MnFeCo (P3m1)
functional: DFT (LDA)
atomic volume: 9.7 Å³ per atom

ordered GaTe$_{0.5}$Se$_{0.5}$ (R3m), 2D form, 2 layers
functional: DFT-PBE
remark: doubtful
ionisation energy: 4.82 eV

Heusler TiCo$_{2}$Sn, Ni$_{Co}$, 25% Ni
functional: PW91
remark: doubtful: the average over energy may be far from the value at the Fermi level itself, and can even change the other way
DOS spin polarization near E$_{F}$: -11.91 %

carbon (C) (Fd$\bar{3}$m)
functional: PBE0
computed E$_{gap}$: 6.23 eV
lab value: band gap = 5.47 eV (diamond, 300 K)